DFT results

| crystal | space group | functional | average volume per atom [Å^3/atom] |
|---|---|---|---|
| TaNi3Pd3Al | Fmm2 | r²SCAN | 13 |
| GdCoBC | Cc | PBEsol | 13 |
| SrY2Te4 | Cmcm | HSE06 | 34 |
| Ti2W2CN | I-4m2 | PET-OMAD-S (machine-learned potential) | 12 |
| CuGa2PS2 | I-4m2 | r²SCAN | 19 |
| Sc3Cu4Si2 | P-62m | MACE-MPA-0 (machine-learned potential) | 16 |
| CaLaZn | I4mm | SevenNet-l3i5 (machine-learned potential) | 31 |
| Sr4Ru2CoNiSi4 | I-42m | HSE12s | 24 |